DFT results

| formula | symmetry | theory | remark | alloy formation energy referenced to the P63/mmc phases of scandium and lanthanum [meV atom⁻¹] |
|---|---|---|---|---|
| La7Sc | P-6m2 | PET-OMat-S (machine-learned potential) | doubtful: the cell and its end members may not have kept one structure | 21.73 |